First-principles data

Compound & Space group & Method & Remark & net spin moment [μB/atom] \\
\hline
Pr4Sc3Ni3 & P63mc & r2SCAN & 4f moments left out & 0.00 \\
Hg2Cd & P63/mmc, #194 & r2SCAN+rVV10 & - & 0.00 \\